Calculated properties

FePt6Ga (space group P4/mmm) was studied in DFT (r2SCAN), where its density of electronic states at ε$_F$ equals 0.69 per eV per atom.

Ba$_5$Au$_2$O$_2$ (space group C2/m, No. 12) was studied in r2SCAN+rVV10, where its density of electronic states at ε$_F$ equals 0.48 per eV per atom.

Within DFT (r2SCAN), K3DyOs2O9 (space group P-3m1) is found to have a density of electronic states at ε$_F$ of 0.27 per eV per atom.

Within DFT (r2SCAN), ThCo5 (space group P6/mmm) is found to have a density of electronic states at ε$_F$ of 0.92 per eV per atom.

Cs$_3$Ag$_2$HgCl$_9$ (space group P$\bar{3}$m1, No. 164) was studied in r2SCAN+rVV10, where its density of electronic states at ε$_F$ equals 0.22 per eV per atom.

Within DFT (r2SCAN), Pd$_5$In (space group Cmmm, No. 65) is found to have a density of electronic states at ε$_F$ of 0.77 per eV per atom.

Within r2SCAN+U+rVV10, Mn$_3$Cl$_7$F (space group Cm, No. 8) is found to have a density of electronic states at ε$_F$ of 0.063 per eV per atom.

Ag9Zn2In (space group P4/mmm) was studied in DFT (r2SCAN), where its density of electronic states at ε$_F$ equals 0.28 per eV per atom.

YAuAl$_3$ (space group I4mm, No. 107) was studied in DFT (r2SCAN), where its density of electronic states at ε$_F$ equals 0.24 per eV per atom.

Sn$_2$GeTe$_3$ (space group Immm, No. 71) was studied in r2SCAN+rVV10, where its density of electronic states at ε$_F$ equals 0.005 per eV per atom.

RbPdNp$_2$S$_4$ (space group Cmcm, No. 63) was studied in DFT (r2SCAN), where its density of electronic states at ε$_F$ equals 0.21 per eV per atom.

Zn6Ga5 (space group C2/m) was studied in DFT (r2SCAN), where its density of electronic states at ε$_F$ equals 0.28 per eV per atom.

Sc$_2$PdCuAl$_4$ (space group Amm2, No. 38) was studied in DFT (r2SCAN), where its density of electronic states at ε$_F$ equals 0.30 per eV per atom.

Ag$_6$ZnSb (space group P$\bar{1}$, No. 2) was studied in DFT (r2SCAN), where its density of electronic states at ε$_F$ equals 0.25 per eV per atom.

Ta$_4$MnSi$_3$ (space group I4/mcm, No. 140) was studied in DFT (r2SCAN), where its density of electronic states at ε$_F$ equals 0.31 per eV per atom.

Within DFT (r2SCAN), LaCu$_2$Si$_2$ (space group I4/mmm, No. 139) is found to have a density of electronic states at ε$_F$ of 0.28 per eV per atom.

SrIr2Al9 (space group P6/mmm) was studied in DFT (r2SCAN), where its density of electronic states at ε$_F$ equals 0.12 per eV per atom.

Within DFT (r2SCAN), HoCo2In (space group Pmma) is found to have a density of electronic states at ε$_F$ of 0.54 per eV per atom.

Sr$_2$PdIn$_7$ (space group P$\bar{4}$m2, No. 115) was studied in DFT (r2SCAN), where its density of electronic states at ε$_F$ equals 0.36 per eV per atom.

Within DFT (r2SCAN), YMgGa$_3$ (space group Cmcm, No. 63) is found to have a density of electronic states at ε$_F$ of 0.37 per eV per atom.

Within r2SCAN+rVV10, Ag$_2$SiTe$_3$ (space group Imm2, No. 44) is found to have a density of electronic states at ε$_F$ of 0.12 per eV per atom.

ScNb2Ru5B2 (space group Cmmm) was studied in DFT (r2SCAN), where its density of electronic states at ε$_F$ equals 0.40 per eV per atom.

Within DFT (r2SCAN), Pd$_7$Ga$_3$ (space group C2/m, No. 12) is found to have a density of electronic states at ε$_F$ of 0.28 per eV per atom.

Within DFT (r2SCAN), Ag$_2$Zn$_5$ (space group R$\bar{3}$m, No. 166) is found to have a density of electronic states at ε$_F$ of 0.20 per eV per atom.

Within DFT (r2SCAN), Zr$_3$Ni$_2$PdZn$_3$ (space group P$\bar{6}$2m, No. 189) is found to have a density of electronic states at ε$_F$ of 0.64 per eV per atom.

Within DFT (r2SCAN), Pd$_2$Ge (space group P4/nmm, No. 129) is found to have a density of electronic states at ε$_F$ of 0.18 per eV per atom.

MnRuIr$_4$ (space group Pmmm, No. 47) was studied in DFT (r2SCAN), where its density of electronic states at ε$_F$ equals 0.89 per eV per atom.

Within DFT (r2SCAN), Hf$_2$NbC$_3$ (space group P$\bar{3}$m1, No. 164) is found to have a density of electronic states at ε$_F$ of 0.25 per eV per atom.

D019 Fe3Ga (space group P63/mmc) was studied in DFT (r2SCAN), where its density of electronic states at ε$_F$ equals 0.49 per eV per atom.

Within DFT (r2SCAN), NdIr$_2$Ge$_2$ (space group P4/nmm, No. 129) is found to have a density of electronic states at ε$_F$ of 0.49 per eV per atom.

Within DFT (r2SCAN), Ti$_3$CS$_3$ (space group P2$_1$/m, No. 11) is found to have a density of electronic states at ε$_F$ of 0.27 per eV per atom.

Within DFT (r2SCAN), LaZrAu$_2$Ga$_2$ (space group P$\bar{6}$m2, No. 187) is found to have a density of electronic states at ε$_F$ of 0.60 per eV per atom.